DFT results

- clean GaN(101̄0), surface Ga atom (bonded to 3 N, and to Cl of the adsorbate; level with the adsorbate-free surface's top heavy atom; one of 2 alike) beside intact adsorbed AlCl3, θ = 1.01 nm⁻²: PBEsol ΔSCF on r2SCAN+rVV10 geometries (remark: its lab check passed, but had no case like this; its calibration, in a metal, may not carry over; at best metastable, as a reacted form is lower) EB(Ga 2p3/2) (adsorbate-free surface E_vac = 0, calibrated to one experimental line) 1121.78 eV
- hydroxylated β-Ga2O3(010), with 5.8 terminal OH and 5.8 bridging OH per nm², surface Ga atom (bonded to 5 O, and to O of the adsorbate; 1.8 Å below the adsorbate-free surface's top heavy atom) beside the adsorbed product of the step O-GaMe2* + H2O → O-GaMe(OH)* + CH4 (earlier: GaMe3 binds at O-H and loses Me as CH4), coverage 0.73 per nm²: PBEsol ΔSCF on r2SCAN+rVV10 geometries (remark: its lab check passed, but had no case like this; its calibration, in a metal, may not carry over; the product may have lower forms) EB(Ga 2p3/2) (adsorbate-free surface E_vac = 0, calibrated to one experimental line) 1122.05 eV
- clean GaAs(110), surface Ga atom (bonded to 3 As, and to C of the adsorbate; 0.1 Å below the adsorbate-free surface's top heavy atom) beside the adsorbed product of the step AlMe3 → AlMe2* + Me*, θ = 0.74 nm⁻²: r2SCAN ΔSCF on r2SCAN+rVV10 geometries (remark: its lab check passed, but had no case like this; its calibration, in a metal, may not carry over; the product may have lower forms) EB(Ga 2p3/2) (adsorbate-free surface E_vac = 0, calibrated to one experimental line) 1121.48 eV
- clean (111) surface of rhodium, Ga atom (in a molecule with no bond to the surface; bonded to 3 C) of intact adsorbed GaEt3, θ = 1.01 nm⁻²: RPBE ΔSCF on r2SCAN+rVV10 geometries (remark: its lab check passed, but had no case like this; its calibration, in a metal, may not carry over; at best metastable, as a reacted form is lower; a charge-transfer final state, so the main line may lie higher) Ga 2p3/2 core-level binding energy (CLBE, Fermi-level reference, aligned to one measured peak) 1117.01 eV
- TiN(111) with a full NH adlayer extending the nitrogen sublattice, Ga atom (in C2H6Ga; bonded to 2 C, and to 2 N of the surface) of the adsorbed product of the step N-H* + GaMe3 → N-GaMe2* + CH4, θ = 1.08 nm⁻²: PBEsol ΔSCF on r2SCAN+rVV10 geometries (remark: its lab check passed, but had no case like this; an idealized termination; its calibration, in a metal, may not carry over; the product may have lower forms; the hole is probably overscreened in this small cell) Ga 2p3/2 core-level binding energy (CLBE, Fermi-level reference, aligned to one measured peak) 1116.92 eV
- Si₀.₅Ge₀.₅(100)-(2×1):Cl with one Cl per dimer atom, Ga atom (in C4H10Ga; bonded to 2 C, and to 2 Cl of the surface) of reacted GaEt3 (split into C4H10ClGa (with Cl from the slab, on Cl) and C2H5 (on Ge)), θ = 0.82 nm⁻²: PBEsol ΔSCF on r2SCAN+rVV10 geometries (remark: its lab check passed, but had no case like this; one random arrangement of the alloy; its calibration, in a metal, may not carry over; other products may be lower) EB(Ga 2p3/2) (adsorbate-free surface E_vac = 0, calibrated to one experimental line) 1122.60 eV